{"formula": "H at a subsurface interstitial site of Mo(100)", "case": "energetically most favourable site 2.15–4.3 Å into the slab, at 1.3 H atoms per square nanometre", "xc": "r2SCAN+rVV10 on rescaled rev-vdW-DF2 geometries", "remark": "the same calculation in rev-vdW-DF2 missed its lab check on pure metals", "energy relative to the H adatom [eV]": 1.26}
{"formula": "interstitially dissolved H in the subsurface region of RuAl(110) terminated by Al and Ru", "case": "10.5 H/nm² adlayer (8 per cell), weakest-bound atom placed in its most stable position 2.15 to 4.3 Å beneath the surface, all others adsorbed", "xc": "BEEF-vdW on rescaled rev-vdW-DF2 geometries", "remark": "the same calculation in rev-vdW-DF2 missed its lab check on pure metals", "energy relative to the H adatom [eV]": 0.93}